Computed values

Formula; Symmetry; Case; lab value; Theory; Remark; Result
ScCo2Sn; Fm-3m; 20 GPa; -; HSE06; without LO-TO splitting; highest-frequency Γ mode without LO–TO splitting 308 1/cm
ScInS2; R-3m; -1% biaxial strain in the (0001) plane; -; r2SCAN; -; mean atomic volume 22.4 A^3/atom
B5N3PAs; Imm2; biaxially strained by +4.5% in the (100) plane; -; GFN1-xTB (tight binding); -; mean atomic volume 9.0 A^3/atom
rhombohedral GeSe; R3m; -; -; PET-OMAD-S (machine-learned potential); -; "C44 39.28 GPa; maximum phonon frequency at Γ (simulation cell) 142.9 1/cm; Poisson's ratio ν_H in the Hill approximation 0.237; isotropic aggregate V_P 3.609 km s⁻¹; polycrystalline transverse sound velocity 2.119 km s⁻¹; Θ_D (elastic) 249.5 K"
In2GaAlSb2As2; P1; -; -; rev-vdW-DF2; -; ΔH_mix relative to In2GaAlAs4 (I-4) and In2GaAlSb4 (I-4) 11.62 meV/atom
BaSr2InO; P4/mmm; -; -; optB86b-vdW; -; calculated bandgap energy 0.00 eV
InBiO2; P6_3/mmc; -; -; PET-OMat-S (machine-learned potential); without LO-TO splitting; highest-frequency Γ mode without LO–TO splitting 503 1/cm
ScZn3; P63/mmc; -; -; LDA; -; average DOS within approximately ±0.2 eV of the Fermi level 0.506 states/eV per atom
Sc3ZrCu2; P4/mmm; +2.4% biaxial strain in the (001) plane; -; r2SCAN; doubtful; E(ε) − E(0) 9.964 meV/atom
Zr2CoNi; P2_1/m; biaxially strained by -0.5% in the (001) plane; -; MACE-MPA-0 (machine-learned potential); without LO-TO splitting; highest-frequency Γ mode without LO–TO splitting 194 1/cm
LiIn2SbTe2; I-4m2; biaxially strained by -0.75% in the (110) plane; -; HSE06; -; "calculated direct band gap 1.098 eV; E(ε) − E(0) 0.491 meV/atom; average in-plane normal stress (+ tensile, − compressive) -0.311 GPa"
SbTeO; I4/mmm; -; -; r2SCAN; -; calculated bandgap energy 0.00 eV
PtAuAg2; P-6m2; -; -; PBEsol; -; incompressibility 171 GPa
CaLuLiS3; C2/m; -; -; GAM; -; electron band mass 0.43 mₑ
Pb2FeWO6; Fm-3m; fixed Ba2FeWO6 cell; -; PBEsol; -; "average DOS within approximately ±0.2 eV of the Fermi level 0.249 states/eV per atom; spin polarization near the Fermi level -99.98 %; largest single-site spin moment (m_max) 3.626 μ_B"
MgGe2S2Se; Immm; -; -; PBEsol; -; enthalpy of formation -0.62 eV per atom
Rb2AlH5; P4/mmm; on the lattice of Cs2AlH5; -; HSE12; -; calculated bandgap energy 3.33 eV
Zn3PCl2I; Pm; -; -; r2SCAN; without LO-TO splitting; highest-frequency Γ mode without LO–TO splitting 393 1/cm
Hf2ZrS4Te2; P3m1; -; -; rVV10; -; "average DOS within approximately ±0.2 eV of the Fermi level 0.270 states/eV per atom; arithmetic mean of the Voigt and Reuss shear moduli 20.39 GPa; E_VRH 50.87 GPa; C11 98.46 GPa; C12 20.64 GPa; C13 12.59 GPa"
orthorhombic CsPbBr3; Pnma; +1.6% uniaxial strain along [001], other dimensions held; -; vdW-DF3-opt2; -; calculated bandgap energy 2.80 eV
AgHg2GaSe3S; Cm; -; -; r2SCAN; -; "cell parameter a 8.527 Å; cell length b 8.524 Å; lattice parameter c 7.136 Å; crystal density 6.708 g/cc; average distance from each atom to its closest neighbor 2.446 Å; ∠(a, c) of the conventional cell 126.0 °"
MgRuTe; F-43m; -; -; PBEsol; -; "average DOS within approximately ±0.2 eV of the Fermi level 1.005 states/eV per atom; ⟨v_F⟩ 4.209 10⁵ m/s; arithmetic mean of the Voigt and Reuss shear moduli 22.25 GPa; E_VRH 62.34 GPa; C11 138.7 GPa; C12 87.80 GPa"
Au4Cu3; I4/mmm; -; -; SevenNet-l3i5 (machine-learned potential); -; "arithmetic mean of the Voigt and Reuss shear moduli 13.77 GPa; E_VRH 39.91 GPa; C11 140.1 GPa; C12 130.4 GPa; C13 129.9 GPa; C33 129.0 GPa"
Cu3AlNi2; P3m1; -; -; PET-OMat-S (machine-learned potential); -; enthalpy of formation -0.05 eV per atom
BaRuF6; R-3m; -; -; r2SCAN; doubtful: the run may have ended in a false, metastable or unconverged electronic or spin state; wavenumber of the lowest-lying optical phonon at the Brillouin zone centre (negative if imaginary) -352.6 1/cm
CrZrAs2; P-3m1; -; -; PBEsol; -; incompressibility 121 GPa
Fe2PtPd; P4/mmm; biaxially strained by +1.6% in the (001) plane; -; HSE06; -; mean atomic volume 14.4 A^3/atom
Fe2CoPb; F-43m; -; -; PBEsol; -; "average DOS within approximately ±0.2 eV of the Fermi level 0.785 states/eV per atom; ⟨v_F⟩ 3.121 10⁵ m/s; spin polarization near the Fermi level -36.05 %; arithmetic mean of the Voigt and Reuss shear moduli 47.90 GPa; E_VRH 130.8 GPa; C11 191.6 GPa"
rhombohedral BaTiO3; -; biaxially strained by +2.4% in the (0001) plane; unstrained BaTiO3 (cubic): refractive index 2.42 (at 633 nm, above Curie temperature); HSE06+BSE; -; "binding energy of the first direct exciton 0.754 eV; energy of the lowest optically active exciton 3.853 eV; n at 589 nm including e–h interaction 2.340"
Ge3C; R3m; -; -; PET-OMAD-S (machine-learned potential); -; "arithmetic mean of the Voigt and Reuss shear moduli 50.96 GPa; E_VRH 129.7 GPa; C11 152.2 GPa; C12 53.99 GPa; C13 60.56 GPa; C33 212.5 GPa"
wolframite-type GaNbO4; -; -; -; mBJ; -; calculated direct band gap 4.147 eV
AuGaSeS; C2; -; -; r2SCAN; -; mean atomic volume 25.2 A^3/atom